DFT results

reaction Mo((CH3)3CN)2Cl2* + Si* → Mo((CH3)3CN)2Cl* + SiCl* on Mo(110) precovered with 11.4 Si per nm², slab area 1.75 × 10⁻¹⁴ cm² per cell
functional: r2SCAN+rVV10//rev-vdW-DF2
remark: the same calculation in rev-vdW-DF2 missed its lab check on clean surfaces' barriers; the surface itself rearranges; the clean surface's cell may differ in width
energy of the transition state less that on the clean surface, both relative to the gas: 2.84 eV

elementary step HCOOH* ⟶ CHOH* + O* on a Ru(0001) surface precovered with 1,5-cyclooctadiene at 1.3 nm⁻², 1.59 nm² cell, cod: 1,5-cyclooctadiene
functional: rev-vdW-DF2
remark: this method missed its lab check on clean surfaces' barriers; the clean surface's cell may differ in width
energy of the transition state less that on the clean surface, both relative to the gas: 0.13 eV

(CH3)3CNH2* dissociation into CH3C(CH2)(CH3)NH2* + H* on the Rh(111) surface at an acac coverage of 1.9 nm⁻², 1.57 nm² cell, acac: acetylacetonate
functional: optB88-vdW//rev-vdW-DF2
remark: the same calculation in rev-vdW-DF2 missed its lab check on clean surfaces' barriers; the clean surface's cell may differ in width
energy of the transition state less that on the clean surface, both relative to the gas: 0.05 eV